Computed values

Within r2SCAN+rVV10, the reaction O-[C3H9Si]* + GaMe3 → O-GaMe2* + [C3H9Si]Me (GaMe3 = trimethylgallium) at a full inhibitor layer of (dimethylamino)trimethylsilane (bound by SiMe3(NMe2) + H* → SiC3H9* + C2H7N; 2.8 per nm²) on amorphous SiO2 film surface with an areal OH density of 4.1/nm² (1.45 nm² cell) (remark: one patch of a glass that a learned potential made; the slab has a lower form) is found to have a transition-state Bader charge of the reacting O atom of -1.58 e, a transition-state Bader charge of the reacting Si atom of 2.88 e, a transition-state Bader charge of the reacting Ga atom of 1.47 e and a transition-state Bader charge of the reacting C atom of -0.62 e.

Within r2SCAN+rVV10, the reaction O-[C2H6ClSi]* + Hf(NMe2)4 → O-Hf(NMe2)3* + [C2H6ClSi]NMe2 (Hf(NMe2)4 = tetrakis(dimethylamido)hafnium) at a full inhibitor layer of dichlorodimethylsilane (bound by SiMe2Cl2 + H* → SiC2H6Cl* + HCl; 3.3 per nm²), less one molecule per cell, on amorphous HfO2 film surface with an areal OH density of 6.7/nm² (1.19 nm² cell) (remark: an unconfirmed saddle; one patch of a glass that a learned potential made) is found to have a transition-state Bader charge of the reacting O atom of -1.32 e, a transition-state Bader charge of the reacting Si atom of 2.98 e, a transition-state Bader charge of the reacting Hf atom of 2.53 e and a transition-state Bader charge of the reacting N atom of -1.49 e.